Calculated properties

BaSn$_{4}$Te$_{5}$ (Immm, no. 71) by r²SCAN+rVV10 → gap slope with pressure -69.6 meV/GPa, calculated gap slope with log volume 2.92 eV, calculated least direct gap slope with log volume 2.99 eV, hydrostatic bulk modulus 41.9 GPa
Gd2Be2GeO7 (P-421m) by DFT (r2SCAN) → gap slope with pressure 31.6 meV/GPa, calculated gap slope with log volume -5.16 eV, calculated least direct gap slope with log volume -5.16 eV, log moment slope with log volume 0.02, hydrostatic bulk modulus 163 GPa
InSiTe$_{3}$ (P-31m, no. 162) by r²SCAN+rVV10 → gap slope with pressure -106 meV/GPa, calculated gap slope with log volume 2.44 eV, calculated least direct gap slope with log volume 0.49 eV, hydrostatic bulk modulus 23.1 GPa
Bi2ZnPdO6 (R3) by DFT (r2SCAN) → gap slope with pressure 12.7 meV/GPa, calculated gap slope with log volume -1.40 eV, calculated least direct gap slope with log volume -2.01 eV, hydrostatic bulk modulus 110 GPa